Computed values

reaction MoHCp2* → MoH(Cp)* + (Cp)* on Mo(321) by harmonic transition-state theory on rev-vdW-DF2 (remark: this method missed its lab check on barriers; an adsorbate's ring lies on the surface, and has nearly left its metal) → log10(k_f/s⁻¹) at 200 °C 10.6, log10(k_f/s⁻¹) at 300 °C 11.0, log10(k_f/s⁻¹) at 400 °C 11.3
4H-SiC, B–Cl complex (B(Si)–Cl(C)), 4H polytype, charge -1, spin 1/2, on the hexagonal site of C and the quasi-cubic site of Si, about C1 symmetry, nucleus: Si with 3 C at 1.83 to 1.84 Å and 1 Cl at 2.44 Å, with the most spin by r2SCAN on HSE06 geometries → Voronoi spin population of the atom 0.305 electrons
gas-phase reaction IrI3 + NH3 → IrI2(NH2) + HI by CCSD(T)//PBE0-D3(BJ) (remark: not checked against measurements; a ground state's spin is unsure; the program warned about an electronic state) → ΔH_298K for the reaction 40.2 kJ mol⁻¹
reaction Ru(Me-amd)2(CO)2* → Ru(Me-amd)2(CO)* + CO* on Ru(0001) precovered with 5.7 CO per nm², 1.59 nm² cell, Me-amd: N,N'-dimethylacetamidinate by harmonic transition-state theory on RPBE//rev-vdW-DF2 (remark: may be too fast, as any rise to the separated fragments isn't counted) → decadic logarithm of the reactive sticking coefficient at 300 °C in the absence of blocking by the layer -26.9
adsorbate-free W(110), surface W atom (bonded to 10 W, and to Cl of the adsorbate; level with the adsorbate-free surface's top heavy atom; one of 4 alike) beside the adsorbed product of the step BCl3 → BCl2* + Cl*, adsorbed at a surface density of 0.88 × 10¹⁴ per cm² by r2SCAN on r2SCAN+rVV10 geometries (remark: the product may have lower forms) → ground-state q_Bader(W) 0.11 e, final-state Bader charge of W, including the core-hole charge -0.45 e, full span of initial-state W 4f7/2 XPS shifts within the set of like atoms (highest − lowest) 0.10 eV
intermediate species in W–O bond rupture via F⁻ attack on WO2(OH)-OWO2OH (a molecular model of WO3) in aqueous medium, 2 further explicit waters, etchant at 1 mol/L, a path on which the metal first binds the new group; at this point: with the bond whole and a new group other than water on the metal by B3LYP-D4/C-PCM → length of the W–O bond to the leaving group 1.930 Å, length of the new W-F bond 1.932 Å, angle between the newly bound group and the leaving group at the reaction center 154 deg
bare Ta(110) substrate, ordered monolayer of the phosphonic acid C11H25O3P (R-PO(OH)2 → RPO3H* + ½ H2, R = undecyl), molecules packed at 3.72 per nm², 2 to a cell by optB88-vdW on rev-vdW-DF2 geometries (remark: not checked against measurements; noisy by about 0.05 eV) → bare-surface work function Φ_0 4.98 eV
inward transport of atomic fluorine at the TaSi2 (10-12) facet terminated by silicon, F overlayer of areal density 9.8 nm⁻² (10 atoms per cell), most weakly held atom penetrating from its optimal site on the surface to its optimal site no more than 2.15 Å beneath it, remainder left adsorbed by r2SCAN+rVV10 on rescaled rev-vdW-DF2 geometries (remark: not checked against measurements; the layer reconstructs the surface, and other reconstructions may be lower; metastable, as a structure with a displaced host atom lies lower; a lower minimum on the outer side makes the barrier from there higher; the saddle leads to a state with another adatom moved) → effective barrier for the overall process, ZPE not included 3.40 eV
Cr at the coincidence interface of Ru(0001) with β-Si3N4(0001), Γ = 1/1.58 atoms/nm², 25:3 interface supercell, twisted by 30°, Si3N4 lattice strained 2.6% and 2.6% by RPBE (remark: the same calculation in r2SCAN missed its lab check; an idealized interface, with no sites tried inside the Si3N4; the fracture surfaces are metastable) → change in Griffith work of interfacial separation per solute atom (Rice-Wang, negative if embrittling), solute on the ruthenium fracture surface -0.09 eV
gaseous RuHCl2I(CO)2 by PBE0-D3(BJ)//ωB97X-D3(BJ) → singlet–triplet splitting E(T) − E(S) 28.5 kJ mol⁻¹
α-Al2O3 (R-3c), Ca–Cu complex (Ca(Al)–Cu(i)), charge -1, spin 1/2, about C3 symmetry, nucleus: Ca with 9 O at 2.04 to 2.80 Å, part of the defect, 2.7 Å from the atom with the most spin by DD-PBE0 on HSE06 geometries (remark: this charge is never the stable one) → ⁴³Ca nuclear quadrupole coupling constant -8.89 MHz, Voronoi spin population of the atom 0.000 electrons
ordered Ga0.875Al0.125As (F-43m), P interstitial defect (P(i)), ordered compound, μ_i set to the pure elements by rev-vdW-DF2 with HSE06 band edges (remark: a lower state may be missing; not checked against measurements) → formation energy ΔE_f with the Fermi level at the center of the bandgap 3.14 eV, energetically most favorable charge state, Fermi level halfway between VBM and CBM 0.00 e